gas-phase abstraction Ir(EtCp)(chd) + OH → Ir(cyclo[CH2CHCHCHCHCH])(EtCp) + H2O, chd: 1,3-cyclohexadiene by PBE0-D3(BJ)//ωB97X-D3(BJ) (remark: the same calculation in ωB97M-V missed its lab check on activation energies; part of the path wasn't followed, so the barrier may be higher) => enthalpic barrier at 298 K from infinitely separated reactants along the doublet reaction path -43.3 kJ mol⁻¹
gas-phase reaction Sn(dmamp)2 + NH3 → Sn(NH2)(dmamp) + Hdmamp, dmamp: 1-dimethylamino-2-methyl-2-propoxo by r2SCAN-D4//PBE0-D3(BJ) (remark: not checked against measurements; the saddle lies below the separated products; the barrier from the reactants' complex may be much higher) => one-step activation enthalpy at 298 K relative to the separated reactants 48.7 kJ mol⁻¹
gas-phase reaction ZrCp2Me2 + H2O → ZrCp2Me(OH) + CH4 by ωB97M-V//PBE0-D3(BJ) (remark: not checked against measurements; the barrier from the reactants' complex may be much higher) => one-step activation enthalpy at 298 K relative to the separated reactants 23.4 kJ mol⁻¹, single-step Gibbs energy of the transition state relative to separated reactants at 298 K and 1 bar 74 kJ mol⁻¹, single-step Gibbs energy of the transition state relative to separated reactants at 500 K and 1 bar 108 kJ mol⁻¹, single-step Gibbs energy of the transition state relative to separated reactants at 700 K and 1 bar 142 kJ mol⁻¹
gas-phase reaction Al(iPr-amd)I2 → AlHI2 + CH3CH(CH3)NC(CH3)NC(CH3)CH3, iPr-amd: N,N'-diisopropylacetamidinate by RPBE//PBE0-D3(BJ) (remark: the same calculation in ωB97M-V missed its lab check on main-group barriers; the saddle lies below the separated products; a bond opens before this saddle, over an unknown barrier) => activation enthalpy at 298 K (one step) 173.2 kJ mol⁻¹